{"compound": "Sc₃GeTe₂", "space_group": "P3̄m1, #164", "method": "GGA-PBEsol", "minimum optical phonon frequency ω_min at the Γ point (imaginary modes negative) [1/cm]": 93.25, "phonon contribution to the basal-plane electrical resistivity at room temperature [μΩ·cm]": 30.63, "phonon-limited resistivity along the c axis at room temperature [μΩ·cm]": 28.59, "electron-phonon coupling constant λ": 0.282, "electron mean free path at room temperature [nm]": 7.061}